crystal & space group & case & method & remark & conduction band minimum below the vacuum level [eV] \\
\hline
NbVN2 & Imm2, no. 44 & (100) face, 5.7 Å film & DFT-r2SCAN & doubtful & 3.96 \\
Ba2HfS2Se2 & I4/mmm & (100) surface, 12.3 Å film & DFT (LDA) & - & 3.91 \\
ilmenite-type zinc metasilicate & R-3, no. 148 & (11-20) face, 7.1 Å film & DFT (LDA) & - & 4.42 \\
AcPtI & - & Br-on-I substitution (BrI) in a sheet, 5.56% Br & DFT-r2SCAN & - & 3.93 \\
MgBe2P2 & P-3m1 & (11-20) surface, 9.1 Å film & WC & - & 3.86 \\
AgInGeO4 & I-4, no. 82 & (100) face, 13.5 Å film & DFT-PBEsol & - & 6.31 \\
CsHgFCl2 & P2_1/m, no. 11 & (010) face, 6.7 Å film & DFT-HSE06 & doubtful: the cells may differ in a second way, such as a distortion that only some of them made, so their differences needn't come from the stated change & 2.73 \\
Ga2Ge2O7 & P21/c & (010) surface, 4.9 Å film & r²SCAN+D3(BJ)-ATM & - & 5.24 \\
Ca3STe2 & P6_3/mmc, no. 194 & (10-10) face, 11.0 Å film & optPBE-vdW & doubtful: the cells may differ in a second way, such as a distortion that only some of them made, so their differences needn't come from the stated change & 3.87 \\
scandium orthoniobate (ScNbO4) & C2/c, no. 15 & (010) face, 10.5 Å film & DFT-r2SCAN & doubtful: the cells may differ in a second way, such as a distortion that only some of them made, so their differences needn't come from the stated change & 3.10 \\
WReS4 & P-1 & sheet, 1 layer & DFT-r2SCAN & - & 5.76 \\
LiCdInSe3 & Cm & (010) surface, 10.5 Å film & vdW-DF-C09 & - & 4.20 \\
Mg2Si & Fm-3m & (311) surface, 11.4 Å film & HSE12s & - & 3.46 \\
HfS2Br2 & - & nanosheet & DFT-PBEsol & - & 4.29 \\
CsScCdCl6 & P312, no. 149 & (11-20) face, 13.3 Å film & DFT-HSE06 & - & 3.31 \\
cadmium diiodide (CdI2) & - & neutral Cd vacancy (VCd) in a sheet, 36-atom cell & mBEEF & - & 6.86 \\
Pb2SeTe & P2/m & (110) surface, 11.5 Å film & revTPSS & - & 4.02 \\
K2PbSSe & P2_1/m, no. 11 & (010) face, 10.8 Å film & DFT-HSE06 & - & 2.25 \\
molybdenum(IV) oxide (MoO2) & Fm-3m, no. 225 & (311) face, 8.9 Å film & TASK & - & 3.71 \\
AlBiS2 & R-3m, no. 166 & (11-20) face, 7.0 Å film & DFT-r2SCAN & - & 4.27 \\
CaPtH4 & Immm, no. 71 & (100) face, 9.6 Å film & HISS+SOC & - & 3.31 \\
In4Se3S & Pm, no. 6 & nanosheet, 2 layers & rVV10 & doubtful & 4.96 \\
half-Heusler VRuSb & F-43m & (110) surface, 8.4 Å film & r²SCAN+rVV10 & - & 4.30 \\
Ga3TeSeS & Cm, no. 8 & nanosheet, 2 layers & PBEsol+D3(BJ) & doubtful & 3.86 \\
Sc2S2Se & Immm, no. 71 & (100) face, 3.7 Å film & DFT-r2SCAN & - & 4.17 \\
CaAg2S2 & P-3m1, no. 164 & (11-20) face, 10.3 Å film & DFT-PBEsol & - & 3.79 \\
InGa3Se3S & - & nanosheet & BLYP & - & 3.83 \\
CdZn2Se2Te & P3m1, no. 156 & (11-20) face, 6.3 Å film & HISS+SOC & - & 3.45 \\
Tl2Cu2SnSe4 & Fmm2, no. 42 & (110) face, 16.0 Å film & SOGGA & doubtful: the cells may differ in a second way, such as a distortion that only some of them made, so their differences needn't come from the stated change & 4.45 \\
TeSe2 & C2/m & sheet, 1 layer & MVS & - & 3.64 \\
HfZr2S6 & R-3 & sheet, 1 layer & r²SCAN+rVV10 & - & 5.21 \\
BeZnSe2 & Pmc2_1, no. 26 & (010) face, 19.8 Å film & DFT-HSE06 & - & 2.78 \\